At the DFT-PBEsol level, Ca6TiO8 in Fm-3m shows a relative permittivity ε_r (electronic contribution, averaged over directions) of 3.892, a directionally averaged long-wavelength refractive index of 1.973 and a birefringence Δn (n_e − n_o) of 0.000.